{"compound": "Cu16PdB16Se15S16", "space_group": "P1", "method": "r2SCANh", "ρ [g cm⁻³]": 5.05}
{"compound": "CsLuO2", "space_group": "I-42d", "method": "r²SCAN", "G [GPa]": 16, "Young's modulus of elasticity [GPa]": 44}
{"compound": "Ba4Lu2ScHO7I2", "space_group": "I4mm", "method": "r2SCAN+U ΔSCF, scaled to measurement", "estimated lowest 4f→5d absorption energy of Ce³⁺ [eV]": 2.32}
{"compound": "AgMgAlS3", "space_group": "Cc", "method": "r2SCAN+rVV10", "bulk modulus B [GPa]": 67}